compound & system & theory & remark & infrared intensity (per cell, field normal to the surface) [km/mol] \\
\hline
α-cristobalite SiO$_{2}$(101) slab bearing 4.9 single silanols (≡Si-OH) per square nanometer of surface & band of the bend of CH bonded to two C and Ir (mixed with the skeletal bend at CH bonded to two C and Ir; rock of CH2 bonded to two C; the 5th highest in wavenumber of 5 such; one mode per cell) at the reacting site after the step O-H* + Ir(MeCp)(chd) → O-Ir(chd)* + MeCpH (chd = 1,3-cyclohexadiene), A$_{cell}$ = 1.6 nm² & rev-vdW-DF2 & not checked against measurements; the product may have lower forms & 0.2 \\